| Compound | System | Method | Remark | Result |
|---|---|---|---|---|
| amorphous In-Ga-Zn oxide (In:Ga:Zn = 5:1:6) | O atom (bonded to 3 In and 1 Zn; 3.76 Å from the defect) at interstitial H (charge -1; as H on metal; nearest metals Zn at 1.7 Å, In at 2.0 Å, In at 2.8 Å, In at 3.0 Å and Zn at 3.1 Å) | LAK on r2SCAN geometries | such values missed their lab check; a learned potential made the glass; usually not the lowest form at this charge | quadrupole coupling C_Q of ¹⁷O -2.39 MHz |
| amorphous In-Ga-Zn oxide (In:Ga:Zn = 2:1:1) | O atom (bonded to 2 In and 1 Ga; 3.99 Å from the defect) at an O vacancy (charge +2; the missing O was bonded to 4 In; nearest metals In at 2.1 Å, In at 2.5 Å, In at 2.6 Å, In at 2.7 Å and Zn at 3.6 Å) | r2SCAN meta-GGA | such values missed their lab check; a learned potential made the glass | quadrupole coupling C_Q of ¹⁷O 4.86 MHz; field-gradient asymmetry η 0.17 |
| non-crystalline InGaZnO4 | O atom (bonded to 1 In, 1 Ga and 2 Zn; 3.09 Å from the defect) at an O vacancy holding two H (charge +2; as one H on metal and a hydroxyl; the missing O was bonded to 3 In; nearest metals In at 2.0 Å, In at 2.1 Å, In at 2.3 Å, Zn at 3.1 Å and In at 3.2 Å) | r2SCAN meta-GGA | such values missed their lab check; a learned potential made the glass | quadrupole coupling C_Q of ¹⁷O 2.23 MHz; field-gradient asymmetry η 0.39 |
| gallium zinc oxide (amorphous, 1 Ga per 5 Zn) | O atom (bonded to 4 Zn; 3.45 Å from the defect) at interstitial H (charge -1; as a hydroxyl; nearest metals Zn at 2.5 Å, Zn at 2.6 Å, Zn at 2.7 Å, Zn at 3.0 Å and Zn at 3.0 Å) | HSE06 on r2SCAN geometries | such values missed their lab check; a learned potential made the glass; it may ionize in a larger cell; metals trap two of the electrons, and in HSE06 such forms are almost never as stable as charge +1 | quadrupole coupling C_Q of ¹⁷O 2.12 MHz |
| indium gallium oxide (amorphous, 1 In per 1 Ga) | O atom (bonded to 3 In and 1 Ga at 1.84 to 2.41 Å), melt-quench model no. 4, without defects | r2SCAN meta-GGA | such values missed their lab check; a learned potential made the glass | quadrupole coupling C_Q of ¹⁷O -2.23 MHz; field-gradient asymmetry η 0.81 |
| indium gallium oxide (amorphous, 3 In per 1 Ga) | O atom (bonded to 4 In; 3.98 Å from the defect) (the lower in coupling of 2 such) at an O vacancy holding two H (charge +2; as one H on metal and a hydroxyl; the missing O was bonded to 1 In and 2 Ga; nearest metals Ga at 1.7 Å, Ga at 2.2 Å, In at 2.4 Å, In at 3.2 Å and Ga at 3.4 Å) | r2SCAN meta-GGA | such values missed their lab check; a learned potential made the glass; includes a lasting rearrangement of the glass | quadrupole coupling C_Q of ¹⁷O -1.34 MHz; field-gradient asymmetry η 0.36 |
| indium zinc oxide (amorphous, 1 In per 2 Zn) | O atom (bonded to 1 In and 3 Zn; 2.90 Å from the defect) at an O vacancy (charge 0; the missing O was bonded to 2 In and 2 Zn; nearest metals Zn at 1.7 Å, In at 1.8 Å, In at 2.1 Å, Zn at 2.9 Å and Zn at 3.5 Å) | HSE06 on r2SCAN geometries | such values missed their lab check; a learned potential made the glass; it may ionize in a larger cell; the sign means little, as η is near 1 | quadrupole coupling C_Q of ¹⁷O -2.87 MHz |
| amorphous In-Ga-Zn-O (In:Ga:Zn = 4:2:3) | O atom (bonded to 2 In and 1 Ga; 3.48 Å from the defect) at interstitial H (charge +1; as a hydroxyl; nearest metals Zn at 2.5 Å, In at 2.6 Å, In at 2.9 Å, In at 3.1 Å and Ga at 3.2 Å) | r2SCAN meta-GGA | such values missed their lab check; a learned potential made the glass | quadrupole coupling C_Q of ¹⁷O -3.48 MHz; field-gradient asymmetry η 0.75 |
| amorphous In-Ga-Zn-O (In:Ga:Zn = 5:1:3) | O atom (bonded to 3 In and 1 Zn; 3.84 Å from the defect) at interstitial H (charge -1; as a hydroxyl; nearest metals In at 2.4 Å, In at 2.6 Å, In at 2.6 Å, Ga at 2.7 Å and In at 3.0 Å) | HSE06 on r2SCAN geometries | such values missed their lab check; a learned potential made the glass; the structure isn't a minimum in HSE06; it may ionize in a larger cell; metals trap two of the electrons, and in HSE06 such forms are almost never as stable as charge +1 | quadrupole coupling C_Q of ¹⁷O -2.00 MHz |
| amorphous In-Ga-Zn oxide (In:Ga:Zn = 1:4:1) | O atom (bonded to 2 Ga and 1 Zn at 1.80 to 1.99 Å), defect-free, quenched sample 1 | r2SCAN with semicore states | such values missed their lab check; a learned potential made the glass | quadrupole coupling C_Q of ¹⁷O 4.79 MHz |
| amorphous In-Ga-Zn oxide (In:Ga:Zn = 4:1:1) | O atom (bonded to 1 In and 2 Zn; 1.57 Å from the defect) at interstitial H (charge +1; as a hydroxyl; nearest metals Zn at 2.2 Å, Zn at 2.3 Å, In at 2.7 Å, In at 2.7 Å and In at 2.8 Å) | r2SCAN meta-GGA | such values missed their lab check; a learned potential made the glass; includes a lasting rearrangement of the glass | quadrupole coupling C_Q of ¹⁷O -3.74 MHz; field-gradient asymmetry η 0.88 |
| non-crystalline Ga2O3 | O atom (bonded to 3 Ga at 1.86 to 1.98 Å), melt-quench model no. 4, without defects | r2SCAN meta-GGA | such values missed their lab check; a learned potential made the glass | quadrupole coupling C_Q of ¹⁷O 3.94 MHz; field-gradient asymmetry η 0.80 |
| amorphous In-Ga-Zn-O (In:Ga:Zn = 1:3:2) | O atom (bonded to 2 In and 2 Zn at 1.99 to 2.24 Å), melt-quench model no. 5, without defects | LAK on r2SCAN geometries | such values missed their lab check; a learned potential made the glass | quadrupole coupling C_Q of ¹⁷O 1.81 MHz |
| amorphous In-Ga-Zn-O (In:Ga:Zn = 1:2:1) | O atom (bonded to 2 Ga and 1 Zn at 1.82 to 2.07 Å), melt-quench model no. 1, without defects | r2SCAN meta-GGA | such values missed their lab check; a learned potential made the glass | quadrupole coupling C_Q of ¹⁷O 5.56 MHz; field-gradient asymmetry η 0.85 |
| amorphous In-Ga-Zn-O (In:Ga:Zn = 2:1:2) | O atom (bonded to 2 In and 1 Zn; 3.95 Å from the defect) at an O vacancy holding two H (charge +2; as one H on metal and a hydroxyl; the missing O was bonded to 1 In, 1 Ga and 2 Zn; nearest metals Zn at 1.8 Å, Zn at 2.0 Å, Ga at 2.2 Å, In at 2.9 Å and Zn at 3.3 Å) | HSE06 on r2SCAN geometries | such values missed their lab check; a learned potential made the glass | quadrupole coupling C_Q of ¹⁷O 4.44 MHz |
| amorphous In-Ga-Zn-O (In:Ga:Zn = 1:1:4) | O atom (bonded to 1 Ga and 3 Zn; 2.99 Å from the defect) at an O vacancy holding one H (charge -1; as H on metal; the missing O was bonded to 1 Ga and 3 Zn; nearest metals Ga at 1.7 Å, Zn at 2.0 Å, Zn at 2.5 Å, Zn at 2.6 Å and Zn at 3.3 Å) | LAK on r2SCAN geometries | such values missed their lab check; a learned potential made the glass; it may ionize in a larger cell; metals trap two of the electrons, and in HSE06 such forms are almost never as stable as charge +1; includes a lasting rearrangement of the glass | quadrupole coupling C_Q of ¹⁷O 2.69 MHz |